DFT results

When interstitial H complexed with a Pt substitutional in diamond cubic Si (Cs-symmetric defect, net charge +1) is calculated with PBEsol at r2SCAN's lattice (remark: the structure may be metastable in r2SCAN; may depend on the cell's size and k-points), the bond length H-Pt (at the defect) is 1.679 Å.